Simulation summary

Compound & Space group & Theory & Computed band-gap energy [eV] \\
\hline
Al$_{7}$P$_{3}$As$_{2}$Sb$_{2}$ & R3m & B3LYP & 1.63 \\